1. a-InZnO (In:Zn = 1:5), Zn atom (neighbours O at 1.88, 1.93 and 2.02 Å; nearest metal In at 2.79 Å; 2.87 Å from the defect) at an O vacancy holding one H (charge 0; as H on metal; the missing O was bonded to 2 In and 1 Zn; nearest metals Zn at 2.0 Å, In at 2.1 Å, In at 2.6 Å, Zn at 2.8 Å and Zn at 3.0 Å): DFT (r2SCAN) (remark: not checked against measurements; a learned potential made the glass; it may ionize in a larger cell; the isotropic part lacks core polarization; this form is never the stable one in HSE06) A$_{iso}$(⁶⁷Zn) 205 MHz, smallest-magnitude principal value of the ⁶⁷Zn hyperfine tensor 192 MHz, intermediate-magnitude principal value of the ⁶⁷Zn hyperfine tensor 197 MHz, ⁶⁷Zn hyperfine tensor eigenvalue of greatest magnitude 226 MHz
2. thermal ALD of HfSi films on a (210)-oriented, Si-terminated HfSi substrate (b < c < a) by successive exposures to HfBr$_4$ and SiH$_3$N(CH$_3$)$_2$, doses: 10 Pa for 2 s then 100 Pa for 10 s, with 5 s purges: a mean-field microkinetic model on r2SCAN+rVV10//rev-vdW-DF2 (worse than guessing on published processes) (remark: this model missed its lab check; saturation is unsure, as dense layers rebuild the surface; no growth of HfSi, with solid SiC favoured; that may be false, as this functional puts deposition too far uphill) net Hf GPC at 100 °C 0.00 atoms/nm², net Si GPC at 100 °C 0.00 atoms/nm²